First-principles data

- H_i near the Si3N4/Al0.25Ga0.75N interfaces (polar faces of Al0.25Ga0.75N), 1.2 Å into the Al0.25Ga0.75N from interface 1, the metal face, (0001), of Al0.25Ga0.75N against Si3N4, bonded to 1 N at charge +1, bonded to 2 Al + 1 Ga at charge -1: hybrid DFT (HSE06) (remark: one site in one model; a metastable level; the H stays a proton, with its electrons on the stack's own atoms; this method missed its lab check; includes rebonding) vertical level above valence band of Al0.25Ga0.75N (charge 0 to +1) 2.15 eV, relaxation energy after the vertical transition (charge 0 to +1) 1.55 eV, mass-weighted displacement ΔQ between the charge states (+1/0) 11.0 amu^½ Å